Computed values

A (11$\bar{2}$0)-oriented surface of In$_2$CS in R3m (7.7 Å film) was studied in LDA (remark: doubtful: it includes the strain energy of another functional's geometry), where its surface formation energy equals 0.98 J/m^2.
A (11$\bar{2}$0)-oriented surface of ordered W$_{0.5}$Mo$_{0.5}$N in P3m1 (5.6 Å film) was studied in r2SCAN (remark: doubtful: it includes the strain energy of another functional's geometry), where its surface formation energy equals 2.50 J/m^2.
A (001)-oriented surface of B1 lead telluride (9.7 Å film) was studied in LAK (remark: doubtful: it includes the strain energy of another functional's geometry), where its surface formation energy equals 0.20 J/m^2.
A (11$\bar{2}$0)-oriented surface of Co$_2$AsI in P$\bar{6}$m2 (7.2 Å film) was studied in r2SCAN (remark: doubtful: it includes the strain energy of another functional's geometry), where its surface formation energy equals 0.48 J/m^2.
The (110) surface of HfW in Pm-3m (9.3 Å film) was studied in PBEsol, where its surface formation energy equals 2.30 J/m^2.
A (001)-oriented surface of CoPtSi$_2$ in P2$_1$ (4.7 Å film) was studied in PBE, where its surface formation energy equals 0.85 J/m^2.
The (100) surface of Ca3Au in Pnma (7.8 Å film) was studied in PET-OMat-S (machine-learned potential), where its surface formation energy equals 0.45 J/m^2.
Within PBE, a (001)-oriented surface of RuNiSi$_2$ in P2$_1$ (4.6 Å film) (remark: doubtful: it includes the strain energy of another functional's geometry) is found to have a surface formation energy of 1.76 J/m^2.
A (11$\bar{2}$0)-oriented surface of AgAuCd$_2$Sb$_2$ in R3m (7.1 Å film) was studied in MACE-MPA-0 (machine-learned potential), where its surface formation energy equals 0.46 J/m^2.
Within SCC-DFTB (tight binding), a (100)-oriented surface of Ag (silver) in C2/m (10.3 Å film) is found to have a surface formation energy of 1.24 J/m^2. As measured, Ag (Fm-3m) has a mean surface energy of 1.14 J/m² (crystal-vapour).
Within MACE-MPA-0 (machine-learned potential), the (001) surface of IrPtSi2 in P21/m (18.3 Å film) is found to have a surface formation energy of 1.65 J/m^2.
A (001)-oriented surface of SrRuO$_3$ (SRO) in Pnma (11.2 Å film) was studied in r2SCAN (remark: doubtful: it includes the strain energy of another functional's geometry), where its surface formation energy equals 1.34 J/m^2.
A (100)-oriented surface of ordered Sn$_{0.5}$Si$_{0.5}$O$_2$ in P$\bar{4}$2$_1$m (8.9 Å film) was studied in PET-OMat-S (machine-learned potential), where its surface formation energy equals 0.75 J/m^2.
A (101)-oriented surface of TiSb$_2$ (titanium diantimonide) in I4/mcm (10.8 Å film) was studied in PBEsol, where its surface formation energy equals 1.09 J/m^2.
Within optB88-vdW, a (001)-oriented surface of ReTe$_2$ (rhenium ditelluride) in Pa$\bar{3}$ (13.1 Å film) (remark: doubtful: it includes the strain energy of another functional's geometry) is found to have a surface formation energy of 0.83 J/m^2.
Within PET-OMat-S (machine-learned potential), the (111) surface of L12 MnZn3 in Pm-3m (8.8 Å film) (remark: not the ground state) is found to have a surface formation energy of 1.08 J/m^2.
Within PBEsol, the (010) surface of Cu2GeSe3 in Cc (17.6 Å film) is found to have a surface formation energy of 0.43 J/m^2.
Within r2SCAN, a (10$\bar{1}$0)-oriented surface of WMo$_2$ in P$\bar{3}$m1 (3.8 Å film) (remark: doubtful: it includes the strain energy of another functional's geometry) is found to have a surface formation energy of 3.22 J/m^2.
Within PET-OMAD-S (machine-learned potential), the (100) surface of TaNbN2 in Imm2 (5.8 Å film) is found to have a surface formation energy of 3.29 J/m^2.
Within MEAM (force field), the (110) surface of FeCoNi2 in P4mm (6.9 Å film) is found to have a surface formation energy of 2.06 J/m^2.
The (100) surface of FeNi6 in C2/m (8.2 Å film) was studied in PBEsol (remark: doubtful: it includes the strain energy of another functional's geometry), where its surface formation energy equals 2.59 J/m^2.
Within PET-OMat-S (machine-learned potential), a (10$\bar{1}$0)-oriented surface of CdSn$_2$Te$_3$ in P$\bar{3}$m1 (7.8 Å film) is found to have a surface formation energy of 0.22 J/m^2.
A (11$\bar{2}$0)-oriented surface of YCoO$_3$ (yttrium cobaltite) in R$\bar{3}$c (5.3 Å film) was studied in PET-OMAD-S (machine-learned potential), where its surface formation energy equals 1.22 J/m^2.
The (100) surface of PtNiSi2 in Pmn21 (7.0 Å film) was studied in PBEsol (remark: doubtful: it includes the strain energy of another functional's geometry), where its surface formation energy equals 1.98 J/m^2.